| Compound | Case | Theory | Remark | E$_a$(from adsorbed state, 250 °C) in the Arrhenius rate law [eV] | log10 of the rate constant from the adsorbed state in s⁻¹ at 250 °C | log10 of the rate constant of the reverse reaction in s⁻¹ at 250 °C | Base-10 logarithm of the reactive sticking coefficient, 250 °C |
|---|---|---|---|---|---|---|---|
| OH-terminated amorphous SiO$_2$ (4.1 OH nm⁻²) | reaction O-H* + Hf(NMe2)4 → O-Hf(NMe2)3* + HNMe2 (Hf(NMe2)4 = tetrakis(dimethylamido)hafnium) at a full inhibitor layer of 1,3-diisopropylimidazol-2-ylidene (bound by IiPr + H* → C9H17N2*; 0.7 per nm²), supercell area 1.45 nm², p$_{gas}$ = 10 Pa | transition-state theory on rev-vdW-DF2//r2SCAN+rVV10 | not checked against measurements; from a constrained structure, not a true saddle; one patch of a glass that a learned potential made; the slab has a lower form; with estimated vibrations | 0.20 | 11.2 | 3.4 | -0.5 |